We ran r2SCAN on r2SCAN+rVV10 geometries on a surface Si atom (bonded to 4 O; 4.1 Å below the surface's top heavy atom; one of 6 alike) of amorphous SiO2 with 2.1 OSiMe3 and 2.1 OH per nm² (remark: one small patch, and a learned potential made the glass; the surface is metastable, as it has a lower form) and found that its Bader charge of Si (ground state) is 3.23 e, its Bader charge of Si (with the core hole, counting its charge) is 3.50 e and its range of the initial-state Si 2p3/2 shifts over the like atoms (highest less lowest) is 0.57 eV.